Calculated properties

monoclinic IrPdPt2Si4 (space group Pm) was studied in SevenNet-0 (machine-learned potential), where its lowest zone-center optical phonon frequency (negative if imaginary) equals 24.55 cm-1. B1 indium mononitride ((001) plane strained biaxially by -0.75%) was studied in PBEsol, where its lowest zone-center optical phonon frequency (negative if imaginary) equals 246.1 cm-1. Within PBE, SiGe (space group P21/m) (+2.4% biaxial strain in the (001) plane, other dimensions held) is found to have a lowest zone-center optical phonon frequency (negative if imaginary) of 82.72 cm-1. rhombohedral barium metatitanate (space group R3m) ((0001) plane strained biaxially by +2.4%) was studied in PET-OMat-S+D3(BJ) (machine-learned potential), where its lowest zone-center optical phonon frequency (negative if imaginary) equals 140.5 cm-1. orthorhombic HfO4W (space group Pmn21) was studied in CHGNet 0.3.0 (machine-learned potential) (remark: doubtful: it relaxed to a cell whose proportions differ from the given one's by over 8%), where its lowest zone-center optical phonon frequency (negative if imaginary) equals -253.9 cm-1. hexagonal CuLiS (space group P63/mmc) ((0001) plane strained biaxially by +2%) was studied in r²SCAN, where its lowest zone-center optical phonon frequency (negative if imaginary) equals 41.90 cm-1. Within PBEsol, orthorhombic Ta3W2 (space group Fmmm) (same cell size and shape as W2Mo3) is found to have a lowest zone-center optical phonon frequency (negative if imaginary) of 77.00 cm-1. Within PET-OMAD-S (machine-learned potential), tetragonal Au2BrCl (space group P4/mmm) is found to have a lowest zone-center optical phonon frequency (negative if imaginary) of -105.2 cm-1.